Computed values

Within PBE, O<sub>4</sub>VY (space group I4<sub>1</sub>/amd, tetragonal) is found to have a density of 4.15 g/cm³, an energy above competing phases of -182 meV/atom and a cohesive energy of 6.72 eV/atom. In experiments on O4VY (I41/amd), the density is 4.22 g/cm³ (298 K). AgInMg (space group F-43m, cubic) was studied in r2SCAN, where its density equals 5.99 g/cm³, its cohesive energy equals 2.44 eV/atom and its states at Fermi level equals 0.393 per eV per atom. Within r²SCAN+U+rVV10, Cl<sub>6</sub>CrPd (space group C2/m, monoclinic) is found to have a density of 3.40 g/cm³ and an energy above competing phases of 15 meV/atom. SbAs7 (space group R3m) was studied in r²SCAN+rVV10, where its density equals 5.73 g/cm³, its energy above competing phases equals 19 meV/atom, its cohesive energy equals 3.01 eV/atom and its states at Fermi level equals 0.10 per eV per atom. Within r2SCAN, GdI<sub>5</sub>Zn (space group P4/n, tetragonal) is found to have a density of 4.97 g/cm³, an energy above competing phases of 66 meV/atom and a cohesive energy of 2.85 eV/atom. Within r2SCAN, Al<sub>2</sub>Ni<sub>3</sub>Zn (space group P-3m1, trigonal) is found to have a density of 7.00 g/cm³, an energy above competing phases of 4 meV/atom, a cohesive energy of 4.30 eV/atom and a states at Fermi level of 0.47 per eV per atom. Within r²SCAN+U, Cr2O3F (space group P21) is found to have a density of 4.75 g/cm³ and a states at Fermi level of 0.306 per eV per atom. Within r²SCAN+rVV10, Ac<sub>2</sub>ClInSe<sub>4</sub> (space group C2/m, monoclinic) is found to have a density of 6.96 g/cm³, an energy above competing phases of 53 meV/atom and a cohesive energy of 4.71 eV/atom. Within r²SCAN+U+rVV10, LiTi2Cl6 (space group R3) is found to have a density of 2.71 g/cm³. Within r²SCAN+D4, Br<sub>4</sub>ClSb (space group P-1, triclinic) is found to have a density of 4.14 g/cm³. Ca3La3AlBi2 (space group P-62m) was studied in r2SCAN, where its density equals 5.27 g/cm³, its energy above competing phases equals 102 meV/atom, its cohesive energy equals 3.54 eV/atom and its states at Fermi level equals 0.56 per eV per atom. Cu<sub>2</sub>Hg<sub>3</sub>S<sub>4</sub> (space group P-1, triclinic) was studied in r²SCAN+rVV10, where its density equals 7.80 g/cm³, its energy above competing phases equals 41 meV/atom and its cohesive energy equals 2.73 eV/atom.